Calculated properties

Ba2InSbO6 [Fm-3m], wavelength: 266, thickness: 1200, diameter: 40, bias: 3, gap: HSE06, bands: semilocal by a photodiode's simulation (drift-diffusion, with HSE06's gap and AMSET on r2SCAN's bands) => photodiode f_3dB 11.06 GHz, quantum efficiency at a wavelength of 266 nm 100 %, bandwidth × quantum efficiency 11.06 GHz, saturation current density J_sat 1907.3 A/cm²
Bi2GeO5 [Cmc21], wavelength: 355, thickness: 2000, diameter: 80, bias: 5, gap: HSE06, bands: semilocal, shift: -0.45 by a photodiode's simulation (drift-diffusion from r2SCAN and HSE06, with an input set by hand) (remark: with an input set by hand) => photodiode f_3dB 0.93 GHz, quantum efficiency at a wavelength of 355 nm 98 %, bandwidth × quantum efficiency 0.91 GHz, saturation current density J_sat 351.0 A/cm²
chalcopyrite CdSiAs₂ [I4̄2d, No. 122], wavelength: 850, thickness: 800, diameter: 10, bias: 2.8, gap: HSE06, bands: hse06 by a photodiode's simulation (drift-diffusion, with HSE06's gap and carriers and r2SCAN+rVV10's spectrum) (remark: for evenly absorbed light, since the calculation absorbs none) => photodiode f_3dB 57.68 GHz, saturation current density J_sat 22878.2 A/cm²
GaAlN2 [I-42d], wavelength: 193, thickness: 2000, diameter: 80, bias: 5, gap: HSE06, bands: semilocal by a photodiode's simulation (drift-diffusion, with HSE06's gap and AMSET on r2SCAN's bands) => photodiode f_3dB 14.22 GHz, quantum efficiency at a wavelength of 193 nm 100 %, bandwidth × quantum efficiency 14.22 GHz, saturation current density J_sat 1497.6 A/cm²
pyrochlore In₂Si₂O₇, wavelength: 248, thickness: 2000, diameter: 80, bias: 5, gap: HSE06, bands: semilocal by a photodiode's simulation (drift-diffusion, with HSE06's gap and AMSET on r2SCAN's bands) => photodiode f_3dB 5.09 GHz, quantum efficiency at a wavelength of 248 nm 100 %, bandwidth × quantum efficiency 5.09 GHz, saturation current density J_sat 725.1 A/cm²
LuYInSbO₇ [Imma, No. 74], wavelength: 248, thickness: 2000, diameter: 50, bias: 3, gap: HSE06, bands: semilocal by a photodiode's simulation (drift-diffusion, with HSE06's gap and AMSET on r2SCAN's bands) => photodiode f_3dB 3.66 GHz, quantum efficiency at a wavelength of 248 nm 100 %, bandwidth × quantum efficiency 3.66 GHz, saturation current density J_sat 548.6 A/cm²
chalcopyrite MgSnSb₂, wavelength: 850, thickness: 1000, diameter: 20, bias: 1, gap: HSE06, bands: hse06 by a photodiode's simulation (drift-diffusion, with HSE06's gap and carriers and r2SCAN's spectrum) => photodiode f_3dB 46.12 GHz, quantum efficiency at a wavelength of 850 nm 100 %, bandwidth × quantum efficiency 45.97 GHz, saturation current density J_sat 3644.2 A/cm²
K3Na3Sc2In4O12 [C2/m], wavelength: 248, thickness: 2000, diameter: 50, bias: 3, gap: HSE06, bands: semilocal by a photodiode's simulation (drift-diffusion, with HSE06's gap and AMSET on r2SCAN's bands) => photodiode f_3dB 6.28 GHz, quantum efficiency at a wavelength of 248 nm 100 %, bandwidth × quantum efficiency 6.28 GHz, saturation current density J_sat 502.6 A/cm²
HgGeSe₃ [C222₁, No. 20], wavelength: 470, thickness: 500, diameter: 20, bias: 1.2, gap: HSE06, bands: semilocal by a photodiode's simulation (drift-diffusion, with HSE06's gap and AMSET on r2SCAN's bands) => photodiode f_3dB 25.46 GHz, quantum efficiency at a wavelength of 470 nm 100 %, bandwidth × quantum efficiency 25.46 GHz, saturation current density J_sat 4615.3 A/cm²
CaGa₂Si₂As₂ [P3̄m1, No. 164] by a photodiode's simulation (drift-diffusion, with HSE06's gap and carriers and r2SCAN+rVV10's spectrum) => photodiode f_3dB 19.96 GHz, bandwidth × quantum efficiency 9.80 GHz, saturation current density J_sat 2051.2 A/cm², quantum efficiency at a wavelength of 850 nm 49 %
La₃Ga₅O₁₂ [Ia3̄d, No. 230], wavelength: 213, thickness: 1200, diameter: 40, bias: 3, gap: HSE06, bands: semilocal by a photodiode's simulation (drift-diffusion, with HSE06's gap and AMSET on r2SCAN's bands) => photodiode f_3dB 13.33 GHz, quantum efficiency at a wavelength of 213 nm 100 %, bandwidth × quantum efficiency 13.33 GHz, saturation current density J_sat 2401.8 A/cm²
Ba4SrO5 [I4/mmm], wavelength: 248, thickness: 2000, diameter: 80, bias: 5, gap: HSE06, bands: semilocal by a photodiode's simulation (drift-diffusion, with HSE06's gap and AMSET on r2SCAN's bands) => photodiode f_3dB 1.55 GHz, quantum efficiency at a wavelength of 248 nm 100 %, bandwidth × quantum efficiency 1.55 GHz, saturation current density J_sat 502.1 A/cm²
Mg₅Te₄Se [P3m1, No. 156] by a photodiode's simulation (drift-diffusion, with HSE06's gap and AMSET on r2SCAN's bands) => photodiode f_3dB 4.97 GHz, bandwidth × quantum efficiency 4.94 GHz, saturation current density J_sat 342.4 A/cm², quantum efficiency at a wavelength of 355 nm 99 %
Mg₅ZnSn₆Sb₁₂ [P1, No. 1] by a photodiode's simulation (drift-diffusion, with HSE06's gap and carriers and r2SCAN's spectrum) => photodiode f_3dB 50.15 GHz, bandwidth × quantum efficiency 50.12 GHz, saturation current density J_sat 3899.8 A/cm², quantum efficiency at a wavelength of 850 nm 100 %
LiBiSiS₄ [P4/nbm, No. 125], wavelength: 355, thickness: 2000, diameter: 80, bias: 5, gap: HSE06, bands: semilocal by a photodiode's simulation (drift-diffusion, with HSE06's gap and AMSET on r2SCAN's bands) => photodiode f_3dB 0.87 GHz, quantum efficiency at a wavelength of 355 nm 100 %, bandwidth × quantum efficiency 0.87 GHz, saturation current density J_sat 288.8 A/cm²
In₅As₃P₂ [R3m, No. 160], wavelength: 850, thickness: 1500, diameter: 30, bias: 3, gap: HSE06, bands: hse06 by a photodiode's simulation (drift-diffusion, with HSE06's gap and carriers and r2SCAN+rVV10's spectrum) => photodiode f_3dB 36.61 GHz, quantum efficiency at a wavelength of 850 nm 100 %, bandwidth × quantum efficiency 36.51 GHz, saturation current density J_sat 4420.3 A/cm²
InHf2O4N [Cmcm], wavelength: 248, thickness: 2000, diameter: 50, bias: 3, gap: HSE06, bands: semilocal by a photodiode's simulation (drift-diffusion, with HSE06's gap and AMSET on r2SCAN's bands) => photodiode f_3dB 6.39 GHz, quantum efficiency at a wavelength of 248 nm 100 %, bandwidth × quantum efficiency 6.39 GHz, saturation current density J_sat 638.1 A/cm²
SnGeO₃ [R3̄, No. 148] by a photodiode's simulation (drift-diffusion, with HSE06's gap and AMSET on r2SCAN's bands) (remark: for evenly absorbed light, since the calculation absorbs none) => photodiode f_3dB 2.63 GHz, saturation current density J_sat 391.9 A/cm²
Li₂AuAlAs₂ [I4̄2d, No. 122], wavelength: 780, thickness: 2500, diameter: 30, bias: 5, gap: HSE06, bands: semilocal by a photodiode's simulation (drift-diffusion, with HSE06's gap and AMSET on r2SCAN's bands) => photodiode f_3dB 17.07 GHz, quantum efficiency at a wavelength of 780 nm 100 %, bandwidth × quantum efficiency 17.07 GHz, saturation current density J_sat 2267.5 A/cm²
Ca₂Ga₂O₅ [Pbca, No. 61] by a photodiode's simulation (drift-diffusion, with HSE06's gap and AMSET on r2SCAN's bands) => photodiode f_3dB 0.43 GHz, bandwidth × quantum efficiency 0.37 GHz, saturation current density J_sat 166.1 A/cm², quantum efficiency at a wavelength of 248 nm 88 %
Bi₂ZrO₄F₂ [Aea2, No. 41] by a photodiode's simulation (drift-diffusion, with HSE06's gap and AMSET on r2SCAN's bands) => photodiode f_3dB 1.13 GHz, bandwidth × quantum efficiency 1.13 GHz, saturation current density J_sat 216.6 A/cm², quantum efficiency at a wavelength of 248 nm 100 %
CaCdSe₂ [R3̄m, No. 166], wavelength: 355, thickness: 2000, diameter: 50, bias: 3, gap: HSE06, bands: semilocal by a photodiode's simulation (drift-diffusion, with HSE06's gap and AMSET on r2SCAN's bands) => photodiode f_3dB 5.59 GHz, quantum efficiency at a wavelength of 355 nm 100 %, bandwidth × quantum efficiency 5.59 GHz, saturation current density J_sat 476.9 A/cm²
HgAl₂SiSb₄ [I4̄, No. 82], wavelength: 940, thickness: 600, diameter: 5, bias: 1.2, gap: HSE06, bands: hse06 by a photodiode's simulation (drift-diffusion, with HSE06's gap and carriers and r2SCAN's spectrum) => photodiode f_3dB 56.77 GHz, quantum efficiency at a wavelength of 940 nm 96 %, bandwidth × quantum efficiency 54.65 GHz, saturation current density J_sat 15842.2 A/cm²
Sb₂TeSe₂ [R3̄m, No. 166] by a photodiode's simulation (drift-diffusion, with HSE06's gap and AMSET on r2SCAN's bands) => photodiode f_3dB 12.08 GHz, bandwidth × quantum efficiency 12.08 GHz, saturation current density J_sat 6358.5 A/cm², quantum efficiency at a wavelength of 630 nm 100 %